{"compound": "Si vacancy with 4 N in place of 4 C beside it near the interface of SiO2 on the polar faces of 4H-SiC", "system": "d = 3.2 Å into 4H-SiC, interface 1: SiO2/Si-face 4H-SiC(0001)", "method": "hybrid DFT (HSE06)", "remark": "one site in one model; the defect moves or rebonds away from this site; not checked against measurements", "passivation reaction energy (negative if exothermic) exchanging atoms with N2 molecules and graphite (Fermi level at mid-gap of 4H-SiC) [eV]": -12.13}